First-principles data

At the TPSS level, Hg1 N1 Sr1 (space group P4_2/mmc, no. 131) (remark: doubtful: it includes the strain energy of another functional's geometry) shows an energy of formation of -0.1 eV per atom.

At the r2SCAN meta-GGA level, Sc1 Te1 (space group P6_3mc, no. 186) (remark: doubtful: it includes the strain energy of another functional's geometry) shows an energy of formation of -0.9 eV per atom.

Experiment gives N1 V1 (fcc, Fm-3m) a formation enthalpy of -217.1 kJ/mol. According to DFT-LDA, N1 V1 (space group P6_3mc, no. 186) (remark: doubtful: it includes the strain energy of another functional's geometry) has an energy of formation of -1.2 eV per atom.

At the DFT-LDA level, C3 Ge1 Si4 (space group P3m1, no. 156) (remark: doubtful: it includes the strain energy of another functional's geometry) shows an energy of formation of 0.1 eV per atom.